Computed values

crystal & space group & functional & result \\
\hline
Hf$_6$VAs$_2$ & P$\bar{6}$2m & r²SCAN & number of 5d electrons per hafnium atom in filled states 3.1; normalized first moment of the occupied Hf 5d projected density of states about E$_F$ -2.11 eV; number of 3d electrons per vanadium atom in filled states 4.0; normalized first moment of the occupied V 3d projected density of states about E$_F$ -1.62 eV; number of 4s electrons per arsenic atom in filled states 1.5; normalized first moment of the occupied As 4s projected density of states about E$_F$ -12.15 eV \\
Sr$_2$InRh$_3$O$_8$ & R3m & r²SCAN & conduction-band effective mass 1.30 m₀ \\
Ba$_2$CoSbO$_6$ & I4/mmm & r2SCAN+U & d ln μ/d ln V of the magnetic moment μ 0.06; hydrostatic bulk modulus 126 GPa \\
Sr2YIrO6 & Fm-3m & r²SCAN & compression modulus 155 GPa \\
K$_2$SiCl$_6$ & Fm$\bar{3}$m & r2SCAN+rVV10 shifted to the HSE06 gap & threshold energy for direct absorption of 10 per micrometer 8.03 eV; direct absorption coefficient at 589 nm 0.00 per μm; photovoltaic efficiency limit of a 0.5 μm film from direct optical transitions 0.0 % \\
K2SrU2O7 & I4/mmm & HSE & calculated lowest direct bandgap 3.80 eV \\
BaFe$_8$As$_4$ & I4/m & r²SCAN & number of 4p electrons per arsenic atom in filled states 4.2; normalized first moment of the occupied As 4p projected density of states about E$_F$ -4.14 eV \\
CeCr(AsO$_4$)$_2$ & P$\bar{3}$ & r2SCAN+U & E_above_hull 75 meV per atom; crystal density 5.10 g/cc \\
EuHfGe$_2$O$_7$ & C2 & HSE & calculated VBM–CBM gap 1.48 eV \\
Pd$_2$PtSi & Fmmm & r²SCAN & R at λ = 450 nm 53 %; R at λ = 550 nm 59 %; R at λ = 633 nm 61 %; R at λ = 650 nm 61 % \\
La$_2$Y$_3$S$_4$ & C2/m & r²SCAN & optical dielectric constant (real part, 633 nm) -6.2; absorptive part ε$_2$ of the complex permittivity for 633 nm light 6.3 \\
Er$_2$Rh$_3$Si & R$\bar{3}$m & r²SCAN & resistivity × MFP, worst axis 20.7 ×10⁻¹⁶ Ω m² \\
BiThNTe2 & P4/nmm & HSE & calculated VBM–CBM gap 0.66 eV \\
Mg$_4$Ga$_5$Al$_2$ & P2/m & r²SCAN & elastic modulus c$_{46}$ 0.2 GPa \\
YCuTe2 & P2/m & r2SCAN+rVV10 shifted to the HSE06 gap & calculated energy difference ΔE (absorption onset minus band gap) 0.63 eV; threshold energy for direct absorption of 10 per micrometer 1.99 eV; direct absorption coefficient at 589 nm 18 per μm; photovoltaic efficiency limit of a 0.5 μm film from direct optical transitions 13.4 % \\
C$_{17}$H$_{18}$O$_4$S & P2$_1$ & r2SCAN+rVV10 & E_above_hull 180 meV per atom; E$_{coh}$ per atom 4.91 eV per atom; crystal density 1.44 g/cc \\